Simulation summary

HSE12s gives HfCuNiAl (space group P63mc) a DOS within ~0.2 eV of E_F of 0.447 states/eV per atom.
hybrid DFT (HSE06) gives YAuInAl4 (space group P4/mmm, tetragonal) (on the lattice of YRhInAl4) a DOS within ~0.2 eV of E_F of 0.240 states/eV per atom.
rev-vdW-DF2 gives Zr4CoPd (space group P4/mmm, tetragonal) (on the lattice of Ti4CoPd) a DOS within ~0.2 eV of E_F of 0.780 states/eV per atom.
rVV10 gives Sc2PdAg (space group P4/mmm) a DOS within ~0.2 eV of E_F of 0.914 states/eV per atom and an average v_F of 4.253 10⁵ m/s.
hybrid DFT (HSE06) predicts that NbNiSn (space group F-43m, cubic) has a DOS within ~0.2 eV of E_F of 0.736 states/eV per atom, an average v_F of 3.551 10⁵ m/s, a shear modulus (VRH average) of 72.86 GPa, a VRH Young's modulus of 189.8 GPa, an elastic stiffness coefficient c11 of 259.8 GPa and an elastic stiffness coefficient c12 of 110.2 GPa.
DFT (LDA) gives Ti2WNi (space group P4/mmm, tetragonal) a DOS within ~0.2 eV of E_F of 0.909 states/eV per atom and an average v_F of 3.212 10⁵ m/s.
WC gives Ti3HfC3N (space group Amm2, orthorhombic) a DOS within ~0.2 eV of E_F of 0.235 states/eV per atom.
rSCAN gives MoCu2Al (space group P4mm, tetragonal) a DOS within ~0.2 eV of E_F of 0.382 states/eV per atom and an average v_F of 5.442 10⁵ m/s.
r2SCAN-L predicts that Hf2TiTe6 (space group P-3m1) (+2% biaxial strain in the (0001) plane) has a DOS within ~0.2 eV of E_F of 0.294 states/eV per atom.
DFT (PBEsol) predicts that Sr2Al3Ge (space group R-3m, rhombohedral) has a DOS within ~0.2 eV of E_F of 0.435 states/eV per atom, a shear modulus (VRH average) of 40.18 GPa, a VRH Young's modulus of 96.19 GPa, an elastic stiffness coefficient c11 of 109.3 GPa, an elastic stiffness coefficient c12 of 26.59 GPa and an elastic stiffness coefficient c13 of 28.51 GPa.
DFT (LDA) gives YCu4Ag (space group F-43m) a DOS within ~0.2 eV of E_F of 0.533 states/eV per atom.
DFT (LDA) predicts that LaIrAsO (space group P4/nmm, tetragonal) has a DOS within ~0.2 eV of E_F of 0.309 states/eV per atom.
LDA (VWN) predicts that Ti2CuAg3 (space group P-6m2, hexagonal) (+0.75% biaxial strain in the (11-20) plane) has a DOS within ~0.2 eV of E_F of 0.785 states/eV per atom.
rev-vdW-DF2 predicts that Ca2RuIrGaSi (space group Pmm2, orthorhombic) (+4.5% shear strain between [010] and [100]) has a DOS within ~0.2 eV of E_F of 0.338 states/eV per atom, an E_strain of 9.287 meV per atom and a shearing stress of 3.187 GPa.
r2SCAN+SOC predicts that YAu2Ge2 (space group I4/mmm, tetragonal) (at 3 GPa) has a DOS within ~0.2 eV of E_F of 0.237 states/eV per atom.
r2SCAN+SOC predicts that TiTa2Nb5 (space group I4/mmm, tetragonal) has a DOS within ~0.2 eV of E_F of 1.539 states/eV per atom.
optB88-vdW gives SrCu2GaSn (space group Imm2, orthorhombic) (on the lattice of SrAg2GaSn) a DOS within ~0.2 eV of E_F of 0.538 states/eV per atom.
r2SCAN+rVV10 gives PdPtSi2 (space group Pmc2_1, orthorhombic) a DOS within ~0.2 eV of E_F of 0.253 states/eV per atom.
rVV10 predicts that HfSnS2Se2 (space group Cm) (-4.5% uniaxial strain along [001], other dimensions held) has a DOS within ~0.2 eV of E_F of 0.218 states/eV per atom, an E_strain of 14.10 meV per atom and a tension-positive uniaxial stress of -4.213 GPa.
HSEsol gives Nb2Pt (space group P4/nmm, tetragonal) a DOS within ~0.2 eV of E_F of 0.615 states/eV per atom.
DFT (PBEsol) predicts that CuSiAsSe (space group R3m, rhombohedral) (on the lattice of CuSiAsS) has a DOS within ~0.2 eV of E_F of 0.126 states/eV per atom.
DFT (PBEsol) predicts that IrNi2Ge4 (space group R-3m) has a DOS within ~0.2 eV of E_F of 0.340 states/eV per atom, a shear modulus (VRH average) of 56.45 GPa, a VRH Young's modulus of 150.1 GPa, an elastic stiffness coefficient c11 of 202.8 GPa, an elastic stiffness coefficient c12 of 132.9 GPa and an elastic stiffness coefficient c13 of 91.69 GPa.
r2SCAN+D3(BJ)-ATM gives Pt2AuZn3 (space group P4/mmm, tetragonal) a DOS within ~0.2 eV of E_F of 0.247 states/eV per atom.
r2SCAN+D3(BJ) gives ZrTiTe4 (space group C2/m, monoclinic) (+1.2% uniaxial strain along [100]) a DOS within ~0.2 eV of E_F of 0.312 states/eV per atom, an E_strain of 0.434 meV per atom and a tension-positive uniaxial stress of 0.358 GPa.